{"formula": "a-InGaO (In:Ga = 2:1)", "case": "O atom (bonded to 4 In; 3.10 Å from the defect) at an O vacancy holding one H (charge +1; as H on metal; the missing O was bonded to 4 In; nearest metals In at 2.0 Å, In at 2.2 Å, In at 2.3 Å, In at 2.6 Å and In at 3.6 Å)", "xc": "HSE06 on r2SCAN geometries", "remark": "such values missed their lab check; a learned potential made the glass", "nuclear quadrupole coupling constant C_Q of ¹⁷O [MHz]": 2.41}
{"formula": "amorphous Ga-Zn oxide (Ga:Zn = 2:1)", "case": "O atom (bonded to 3 Ga; 2.76 Å from the defect) at an O vacancy holding one H (charge -1; as H on metal; the missing O was bonded to 2 Ga and 1 Zn; nearest metals Ga at 1.4 Å, Zn at 1.8 Å, Ga at 2.2 Å, Ga at 3.1 Å and Ga at 3.2 Å)", "xc": "r2SCAN meta-GGA", "remark": "such values missed their lab check; a learned potential made the glass; metals trap two of the electrons", "nuclear quadrupole coupling constant C_Q of ¹⁷O [MHz]": 6.10, "EFG asymmetry parameter η": 0.08}